{"compound": "MgMoN2", "space_group": "P63/mmc", "method": "r²SCAN", "calculated band gap [eV]": 0.85}